Calculated properties

Within DFT-PBEsol, tetragonal BeZn₃Te₄ (I-42m) is found to have an elastic constant C33 of 76.56 GPa, an elastic constant C44 of 35.97 GPa, a Poisson's ratio (Hill average) of 0.280, a longitudinal speed of sound in a polycrystal of 3.989 km/s, a transverse speed of sound in a polycrystal of 2.206 km/s and an elastic Debye temperature of 245.9 K.
Within DFT-PBEsol, Mn2Co3NiAu2N (Fmm2) (-2.25% biaxial strain in the (001) plane) is found to have a volume of 11.3 Å³ per atom.
Within DFT-PBEsol, tetragonal Ti₄CoRh (P4/mmm) is found to have a formation energy of -0.47 eV per atom.
SbAlCl6 (C2/m) (+1% biaxial strain in the (010) plane) was studied in HSE06+D3, where its theoretical smallest direct gap equals 4.612 eV, its energy relative to the unstrained cell equals 0.065 meV/atom and its mean in-plane stress, positive in tension equals 0.061 GPa.
orthorhombic CdCu₂O₃ (Cmmm) was studied in DFT (r2SCAN), where its theoretical band gap equals 0.00 eV.
Within r2SCAN+rVV10, rhombohedral iridium sesquiselenide (R-3m) is found to have a volume of 20.0 Å³ per atom.
orthorhombic Ti₃VN₄ (Cmmm) (under biaxial strain of -1.5% in the (001) plane) was studied in GFN1-xTB (tight binding), where its volume equals 8.4 Å³ per atom.
antiperovskite Ba₃SnO was studied in MACE-MPA-0 (machine-learned potential), where its lowest optical phonon at the zone centre (negative if imaginary) equals 44.73 cm⁻¹.
monoclinic VSn₂Se₆ (C2/m) (ε = +3% along [010], all other strain components zero) was studied in MS-PBEl, where its theoretical band gap equals 0.00 eV.
orthorhombic CI₃F (Pnma) (lattice fixed to that of CBr₃F) was studied in HSE06+D3(BJ), where its theoretical band gap equals 2.43 eV.
Within DFT (r2SCAN), Ti₂InN MAX phase (under biaxial strain of +1.5% in the (0001) plane) is found to have a lattice constant a of 3.119 Å, a lattice constant c of 13.85 Å, a density of 6.391 g/cm³, a mean distance to the nearest neighbour of 2.323 Å, a shortest distance from Ti to its first shell of neighbours of 2.104 Å and a longest distance from Ti to its first shell of neighbours of 2.104 Å. In the lab, unstrained Ti2InN (hexagonal, P63/mmc) shows a = 3.07, c = 13.97 Å and a density of 6.54 g/cm³ (X-ray density).
Within DFT (r2SCAN), Fe7Si2O12 (C2/c) (remark: doubtful: two programs disagree under PBEsol) is found to have a spin polarisation near the Fermi level of -100 %.
tetragonal GdYIn₂Al₄ (P4/mmm) was studied in hybrid DFT (HSE06), where its transverse speed of sound in a polycrystal equals 3.042 km/s and its elastic Debye temperature equals 362.0 K.
Within PBEsol+DMFT, monoclinic FeRuGa (Cm) (remark: not the ground state) is found to have a largest lasting moment of a d shell in the paramagnet of 1.966 μB and a largest instantaneous moment of a d shell of 2.435 μB.
tetragonal Y₅SiS₄ (I4/m) was studied in HISS, where its theoretical band gap equals 0.00 eV.
Within N12, cubic Y₃GeN (Pm-3m) is found to have a formation energy of -0.96 eV per atom.
MgPtNiIn (F-43m) (at 4 GPa) was studied in DFT (r2SCAN), where its lattice constant a equals 6.244 Å, its density equals 10.72 g/cm³, its mean distance to the nearest neighbour equals 2.704 Å, its shortest distance from In to its first shell of neighbours equals 2.704 Å, its longest distance from In to its first shell of neighbours equals 2.704 Å and its change in volume equals -2.701 %.
Within r2SCAN+SOC, NbFeIr2 (P4/mmm) is found to have a density of states within about 0.2 eV of the Fermi level of 0.741 states/eV per atom, a largest spin moment on one atom of 2.465 μB and a largest orbital moment on one atom, in size of 0.064 μB.
Within DFT (r2SCAN), trigonal Pt₂Al₃ (P-3m1) (applied [0001]–[1-100] shear of +0.75%) is found to have a density of states within about 0.2 eV of the Fermi level of 0.165 states/eV per atom, an energy relative to the unstrained cell of 0.240 meV/atom and a shear stress of 0.652 GPa.
tetragonal Sc₉Pd₁₁ (I4/m) (at a pressure of 4 GPa) was studied in DFT (r2SCAN), where its lattice constant a equals 10.10 Å, its lattice constant c equals 6.679 Å, its density equals 7.680 g/cm³, its mean distance to the nearest neighbour equals 2.737 Å and its mean distance from the Sc site to its first shell of neighbours equals 2.822 Å.
Within PET-OMat-S (machine-learned potential), monoclinic PbGe₇SeTe₇ (Cm) is found to have a lowest optical phonon at the zone centre (negative if imaginary) of 36.04 cm⁻¹.
Within MACE-MPA-0 (machine-learned potential), monoclinic Ag₂MnSiSSe₃ (Cm) (remark: without LO-TO splitting) is found to have a highest zone-center phonon frequency of 430 cm⁻¹.
Within AM05, Cu2MnZrS4 (Fmm2) is found to have a hole mass (harmonic mean over directions) of 1.001 m_e and a largest spin moment on one atom of 4.024 μB.
Within DFT (r2SCAN), orthorhombic Sr₄GaSi₃ (Pmm2) (ε = +1% along [001], all other strain components zero) is found to have a density of states within about 0.2 eV of the Fermi level of 0.272 states/eV per atom, an energy relative to the unstrained cell of 0.541 meV/atom and a uniaxial stress, positive in tension of 0.693 GPa.
Within DFT-PBEsol, triclinic Ga₂AlB₂As₅ (P1) is found to have an energy relative to the Cm order with 42% unlike pairs of -2.563 meV/atom.
monoclinic MoPt₂Se₃Te₃ (Cm) was studied in hybrid DFT (HSE06), where its theoretical band gap equals 0.00 eV.
tetragonal Sr₄CaCu (P4/mmm) was studied in HSEsol, where its theoretical band gap equals 0.00 eV.
Within DFT-PBEsol, rhombohedral Cd₅Mg₂Te₇ (R3m) is found to have a formation energy of -0.50 eV per atom.
orthorhombic MoAsP (Pca2₁) (under biaxial strain of -1% in the (001) plane) was studied in DFT (r2SCAN), where its density of states within about 0.4 eV of the Fermi level equals 0.215 states/eV per atom, its energy relative to the unstrained cell equals 3.373 meV/atom and its mean in-plane stress, positive in tension equals -3.465 GPa.
Within hybrid DFT (HSE06), tetragonal Cu₂MnHfS₄ (I-42m) (remark: doubtful) is found to have a hole mass (harmonic mean over directions) of 1.460 m_e.
Within MACE-MPA-0 (machine-learned potential), monoclinic Cr₅NiTe₈ (P2/m) (-1.5% biaxial strain parallel to (001), zero out-of-plane strain) is found to have an energy relative to the unstrained cell of 4.092 meV/atom and a mean in-plane stress, positive in tension of -1.868 GPa.
WC-type vanadium monocarbide was studied in DFT (LDA), where its net magnetic moment equals 0.00 μB per atom.